At the HSE06 level, V_O with added S near the a-La<sub>2</sub>O<sub>3</sub>/a-SiO<sub>2</sub> interface (z = 1.8 Å into amorphous La<sub>2</sub>O<sub>3</sub>, with z = 0 at interface 1) (remark: one site in one model; its depth differs with its charge; this method missed its lab check) shows an A<sub>iso</sub>(139La) of the atom with the highest spin population, q = -1 of 387.2 MHz.